| crystal | space group | system | functional | force from third-order IFCs as % of that from second-order IFCs at classical thermal displacements | 4ph percentage of the scattering rate of heat-carrying modes | percentage of lattice thermal conductivity from wave-like tunnelling |
|---|---|---|---|---|---|---|
| neodymium oxytelluride | I4/mmm | temperature: 300 K | DFT-r2SCAN | 15 | 14 | 2 |
| Ca5Se4S | Immm | temperature: 300 K | r²SCAN+rVV10 | 18 | 8 | 2 |